formula	space group	case	functional	remark	result
an interstitial O2 molecule in amorphous In-Ga-Zn oxide (In:Ga:Zn = 1:1:2)	-	at a site beside a void where it rests at charge 0 as a triplet O2 molecule, with O bonded to no metal, and O bonded to no metal	HSE06	a learned potential made the glass; not checked against measurements, and a related check on crystals missed; one site in one model	Ec − ε(-2/0) 0.58 eV; Ec − ε(-1/0) 0.98 eV; Ec − ε(-2/-1) 0.18 eV
Si1 Ta2	I4/mcm	Ta vacancy defect	r²SCAN + dilute-defect thermodynamics	this method missed its lab check on diffusion in compounds	E_f^eff (300 °C, stoichiometric) 2.74 eV; apparent defect formation energy at 300 °C, 0.2 at.% excess Si 1.83 eV; apparent defect formation energy at 300 °C, 0.2 at.% excess Ta 3.95 eV
B1 P1	F-43m	intrinsic SF on (111), periodic images 45 Å apart	TASK on r²SCAN geometries	not checked against measurements; a shift away from the gap comes only from the repetition	theoretical narrowing of the energy gap Eg 0.021 eV; VBM shift relative to the perfect crystal 0.064 eV; conduction-band-edge shift with respect to the defect-free crystal, ΔE_CBM 0.043 eV
gaseous SeH(NCO)	-	name: hydrido(isocyanato)selenium	binary-encounter-Bethe (BEB) theory on Hartree-Fock orbitals with an ωB97M-V threshold	not checked against measurements	electron-impact ionisation rate coefficient for Maxwellian electrons at kT = 2 eV 2.5e-16 m³/s; electron-impact ionisation rate coefficient for Maxwellian electrons at kT = 3 eV 1.8e-15 m³/s; electron-impact ionisation rate coefficient for Maxwellian electrons at kT = 5 eV 1.1e-14 m³/s; electron-impact ionisation rate coefficient for Maxwellian electrons at kT = 10 eV 5.5e-14 m³/s